Calculations on the reaction HCOOH* → HCO* + OH* on Mo(110) precovered with 2.3 acac per nm² (1.75 nm² cell, acac: acetylacetonate) with RPBE//rev-vdW-DF2 (remark: the layer has a lower arrangement that the search missed; any barrier to entering the layer is left out) yield an apparent activation energy relative to the gas-phase reactant of 0.83 eV. With RPBE//rev-vdW-DF2, we obtain for the loss of one H atom from adsorbed CH3CH(CH3)OH to the Ru(0001) surface, leaving CH3CH(CH3)O* and H*, at a C2H5 precoverage of 4.9 per nm² (slab area 1.02 × 10⁻¹⁴ cm² per cell) (remark: the layer has a lower arrangement that the search missed; the search may have missed a lower arrangement of the layer; any barrier to entering the layer is left out) an apparent activation energy relative to the gas-phase reactant of 1.52 eV. Calculations on CH3CH2I(ads) → CH3CHI(ads) + H(ads) on acetylacetonate-covered Rh(111) (1.9 ligands/nm²) (1.57 nm² cell, acac: acetylacetonate) with r2SCAN+rVV10//rev-vdW-DF2 (remark: the same calculation in rev-vdW-DF2 missed its lab check on clean surfaces' barriers; any barrier to entering the layer is left out; the slab's lower magnetic state isn't used) yield an apparent activation energy relative to the gas-phase reactant of -0.61 eV. With r2SCAN+rVV10//rev-vdW-DF2, we obtain for the reaction Ir(EtCp)(cod)* → Ir(cyclo[CCH2CH2CHCHCH2CH2CH])(EtCp)* + H* on Ir(111) precovered with 3.7 CO per nm² (1.61 nm² cell, cod: 1,5-cyclooctadiene) (remark: the same calculation in rev-vdW-DF2 missed its lab check on clean surfaces' barriers; any barrier to entering the layer is left out) an apparent activation energy relative to the gas-phase reactant of -1.32 eV.